Simulation summary

Compound	Space group	Theory	Result
Ba3Au	P6_3/mcm	PBEsol	formation energy -0.36 eV per atom
Ba2Fe4Cr2O11	R-3c	r²SCAN+U	calculated energy gap 2.17 eV
K4Cr3O6Cl7	C2/m	r2SCAN	mean atomic volume 25.6 Å³/atom
FrCuF3	C2/c	HSE06	calculated energy gap 4.89 eV
FeSc2O4(OH)	R3m	r2SCAN	theoretical density 3.84 g cm⁻³; formation energy ΔE_cp relative to the most competing phases 50 meV atom⁻¹; cohesion energy 5.99 eV per atom
MgZnBe4N4	P2/m	HSEsol	formation energy -0.99 eV per atom
PbHg2F4	P4/nmm	r2SCAN	net magnetization 0.00 μB/atom
GdTi2B6	Pmma	PBE	modulus of elasticity in shear 192 GPa; elastic modulus 440 GPa
Ag3Cu3Mn2O10	P-1	r²SCAN+U	formation energy -0.97 eV per atom
K2NiPdF6	Fm-3m	PBE	net magnetization 0.00 μB/atom
Cs2Cr3NpO12	R3	r2SCAN	formation energy -2.22 eV per atom
La2IrSi	I4_1md	r2SCAN	formation energy -0.83 eV per atom